WC gives AuBiS2 (R-3m) (remark: without LO-TO splitting) a maximum zone-center phonon frequency (no LO-TO splitting) of 390 cm-1. GGA-PBEsol gives Cu2CrO2 (P-3m1) (remark: not the ground state; without LO-TO splitting) a maximum zone-center phonon frequency (no LO-TO splitting) of 608 cm-1. GGA-PBEsol predicts that ordered In0.8Ga0.2P0.2Sb0.8 (R3m) (remark: without LO-TO splitting) has a maximum zone-center phonon frequency (no LO-TO splitting) of 294 cm-1. HISS predicts that Li3Tl (Fm-3m) (+1% biaxial strain in the (111) plane) (remark: without LO-TO splitting) has a maximum zone-center phonon frequency (no LO-TO splitting) of 346 cm-1.